With DFT-r2SCAN, we obtain for the 119Sn Mössbauer spectrum of SrIrPdGaSn (P4/nmm) a Sn isomer shift relative to CaSnO3 or SnO2 of 1.64 mm/s, a quadrupole splitting ΔE_Q of Sn of 0.45 mm/s, an EFG V_zz (Sn) of -5.45 ×10²¹ V/m² and an electric field gradient asymmetry η at the tin nucleus of 0.00. With DFT-r2SCAN, we obtain for the 119Sn Mössbauer spectrum of PtAu14Sn (Amm2) a Sn isomer shift relative to CaSnO3 or SnO2 of 1.93 mm/s, a quadrupole splitting ΔE_Q of Sn of 0.67 mm/s, an EFG V_zz (Sn) of -7.79 ×10²¹ V/m² and an electric field gradient asymmetry η at the tin nucleus of 0.45.